DFT results

MoW5Ru2C2N2 in C2 / DFT (r2SCAN) / mean distance from Mo to its 3 nearest neighbours 2.129 Å / mean distance from W to its 3 nearest neighbours 2.109 Å